First-principles data

- cubic W (tungsten) (space group Pm-3n), iodine interstitial defect (I_{i}), most stable site, I next to 9 W, host W displaced off the lattice sites, I taken from HI with release of H2: RPBE on rescaled r2SCAN geometries (remark: not checked against measurements; the small cell strains the interstitial, raising its energy) solution energy (without zero-point energy) 11.74 eV, solution energy (with zero-point energy from r2SCAN) 11.77 eV
- orthorhombic ZrSi2 (zirconium disilicide) (space group Cmcm), ruthenium interstitial defect (Ru_{i}): RPBE on r2SCAN geometries (remark: not checked against measurements) solution energy (against bulk Ru) -0.78 eV
- hexagonal Pd2Si (palladium silicide) (space group P-62m), niobium-on-palladium substitution (NbPd), the lowest of the inequivalent sites: RPBE on r2SCAN geometries (remark: not checked against measurements) solution energy (against bulk Nb and bulk Pd) 0.83 eV
- cubic HfN (hafnium mononitride) (space group Fm-3m), indium-on-nitrogen substitution (InN), rich limits set by the pure elements or spontaneous vacancies, ignoring other compounds: r2SCAN (remark: not checked against measurements) solution energy (Hf-rich, In from bulk In) 7.90 eV, solution energy (N-rich, In from bulk In) 8.79 eV
- cubic RuSi (ruthenium monosilicide) (space group Pm-3m), tungsten-on-ruthenium substitution (WRu), rich limits set by the pure elements or spontaneous vacancies, ignoring other compounds: PBEsol on r2SCAN geometries (remark: not checked against measurements; may not be converged with the cell's size) solution energy (Ru-rich, W from bulk W) 0.89 eV, solution energy (Si-rich, W from bulk W) -0.03 eV
- phosphorus interstitial in amorphous Ru46W28N26, relaxed from the largest voids, mean over sites: RPBE on r2SCAN geometries (remark: not checked against measurements; a learned potential made the glass; the glass settled further at some sites) solution energy (against bulk P) -0.49 eV
- RuO2 (space group P42/mnm), interstitial B, most stable site, B next to 4 O, B taken from α-rhombohedral B: r2SCAN (remark: not checked against measurements; run without spin, though r2SCAN would give the crystal moments) solution energy (without zero-point energy) -2.07 eV
- amorphous silicon oxycarbide with 9% C and without H, containing one interstitial Y atom, charge 0, mean over cells' lowest sites: DD-PBE0 on r2SCAN geometries (remark: not checked against measurements; the glass is a bond-switching model) solution energy (against a free Y atom) -4.41 eV
- hexagonal Ti2AlC (space group P6_3/mmc), iron interstitial defect (Fe_{i}): optB86b-vdW on r2SCAN geometries (remark: not checked against measurements) solution energy (against bulk Fe) 1.22 eV
- cubic RhAl (rhodium aluminide) (space group Pm-3m), copper-on-rhodium substitution (CuRh): r2SCAN (remark: not checked against measurements) solution energy (against bulk Cu and bulk Rh) 2.16 eV
- MgAl2O4 in non-crystalline form, one Ar atom, at one cell's lowest site, centred 2.42 Å from the nearest atom of the undisturbed glass, closest contact Ar to O 2.67 Å: r2SCAN+rVV10 (remark: not checked against measurements; a learned potential made the glass; bonds of the glass change) solution energy (from the free gas, negative if bound) 1.39 eV, zero-point correction to the solution energy 0.03 eV
- OsAl (space group Pm-3m), Ag on Os's site: r2SCAN (remark: not checked against measurements) solution energy (against bulk Ag and bulk Os) 0.54 eV